Calculated properties

[r²SCAN] Ti-Fe-Zn compound Ti₄FeZn (space group P4/mmm, tetragonal): shear modulus = 67 GPa, Young's modulus = 173 GPa
[r²SCAN+U] olivine-type CoMgSiO₄: shear modulus = 70 GPa, Young's modulus = 181 GPa
[r²SCAN] Y₂C₃N₆ (space group R-3c, rhombohedral): shear modulus = 22 GPa, Young's modulus = 61 GPa
[r²SCAN] manganese cobalt germanide (Mn₃Co₄Ge) (space group I4/mmm, tetragonal): shear modulus = 116 GPa, Young's modulus = 293 GPa
[r²SCAN] Ru₅Ta₂SiB₂ (space group P4/mbm, tetragonal): shear modulus = 168 GPa, Young's modulus = 426 GPa
[r²SCAN] β-GaO₂H (space group Pmn2₁, orthorhombic): shear modulus = 101 GPa, Young's modulus = 249 GPa
[r²SCAN] Ni3Cu (space group Pm-3m): shear modulus = 88 GPa, Young's modulus = 231 GPa
[r²SCAN] cesium bismuth molybdenum oxide (CsBiMo₂O₈) (space group P2/c, monoclinic): shear modulus = 9 GPa, Young's modulus = 25 GPa
[r²SCAN] Ta-Zn compound Ta₃Zn (space group Fm-3m, cubic): shear modulus = 51 GPa, Young's modulus = 141 GPa
[r²SCAN] calcium niobium oxide (CaNb₃O₆) (space group Immm, orthorhombic): shear modulus = 95 GPa, Young's modulus = 244 GPa
[r²SCAN] zinc aluminum telluride (Zn₃Al₂Te₆) (space group R3, rhombohedral): shear modulus = 21 GPa, Young's modulus = 53 GPa
[r²SCAN] magnesium zinc sulfide (Mg₂ZnS₃) (space group Cc, monoclinic): shear modulus = 25 GPa, Young's modulus = 66 GPa
[r²SCAN] cobalt platinum fluoride (CoPtF₆) (space group R-3, rhombohedral): shear modulus = 28 GPa, Young's modulus = 70 GPa
[r²SCAN] calcium palladium silicide (CaPd₄Si₃) (space group P4/mmm, tetragonal): shear modulus = 41 GPa, Young's modulus = 111 GPa
[r²SCAN+rVV10] thallium cadmium tin sulfide (Tl₂CdSnS₄) (space group I-42m, tetragonal): shear modulus = 15 GPa, Young's modulus = 39 GPa
[r²SCAN+rVV10] manganese tin fluoride (MnSnF₆) (space group R-3, rhombohedral): shear modulus = 23 GPa, Young's modulus = 54 GPa
[r²SCAN+rVV10] barium thorium telluride (Ba₃ThTe₇) (space group Imm2, orthorhombic): shear modulus = 16 GPa, Young's modulus = 42 GPa
[r²SCAN] Mg-Zn compound Mg₅Zn₆ (space group Cmmm, orthorhombic): shear modulus = 37 GPa, Young's modulus = 93 GPa
[r²SCAN] BaGe₄O₉ (space group P321, trigonal): shear modulus = 49 GPa, Young's modulus = 126 GPa
[r²SCAN] PbSb2O6-type CaSb2O6 (space group P-31m): shear modulus = 57 GPa, Young's modulus = 147 GPa
[GGA-PBEsol] Ti5Te4 (space group I4/m): shear modulus = 45 GPa, Young's modulus = 113 GPa
[r²SCAN] TiZn₂ON₂ (space group Cmc2₁, orthorhombic): shear modulus = 55 GPa, Young's modulus = 148 GPa
[r²SCAN+U] double perovskite MoMnBa₂O₆ (space group Fm-3m, cubic): shear modulus = 68 GPa, Young's modulus = 175 GPa
[r²SCAN] Zr4CN (space group I41md): shear modulus = 95 GPa, Young's modulus = 240 GPa
[r²SCAN+rVV10] Ba₃Sb₂S₇ (space group C2/c, monoclinic): shear modulus = 18 GPa, Young's modulus = 45 GPa
[r²SCAN] neodymium palladium selenide (NdPd₃Se₄) (space group Pm-3n, cubic): shear modulus = 26 GPa, Young's modulus = 70 GPa
[r²SCAN] Sm2(CN2)3 (space group C2/m): shear modulus = 40 GPa, Young's modulus = 107 GPa
[r²SCAN] ZnAg₂GeTe₄ (space group I-4, tetragonal): shear modulus = 17 GPa, Young's modulus = 45 GPa
[r²SCAN] zirconium thallium oxide (Zr₃TlO) (space group Cmcm, orthorhombic): shear modulus = 47 GPa, Young's modulus = 127 GPa
[r²SCAN] manganese zirconium oxide (MnZrO₃) (space group R3c, rhombohedral): shear modulus = 73 GPa, Young's modulus = 193 GPa
[r²SCAN] Mg-Cu-In compound MgCu₄In (space group F-43m, cubic): shear modulus = 39 GPa, Young's modulus = 104 GPa
[GGA-PBEsol] Ta₂BC (space group Cmcm, orthorhombic): shear modulus = 183 GPa, Young's modulus = 457 GPa